| Formula | Case | Theory | Remark | Ionisation energy (from the bulk band edge, face with the higher vacuum level) [eV] | Ionisation energy (from the bulk band edge, face with the lower vacuum level) [eV] |
|---|---|---|---|---|---|
| freestanding (112)-oriented tetragonal HfO2 (P42/nmc) thin film with a thickness of 8 cation layers | Miller indices refer to a 3.6 × 3.6 × 5.2 Å cell, 2 O per 36 Å² cell on each surface replaced by 2 F each | r²SCAN+rVV10 | the same calculation in HSE06 missed its lab check; it may have no barrier to the lower form; only metastable; the k-mesh can miss a band edge | 9.56 | 9.53 |
| freestanding Hf0.5Zr0.5O2 membrane with (001) faces and 6 cation layers, derived from the monoclinic P21/c polymorph | Hf/Zr alternating plane by plane, after adsorption of 2 NH3 per side per 27 Å² cell | one-shot HSE06 on r²SCAN+rVV10 orbitals and geometries | this method missed its lab check; sensitive to the arrangement of H; the k-mesh can miss a band edge | 5.43 | 5.25 |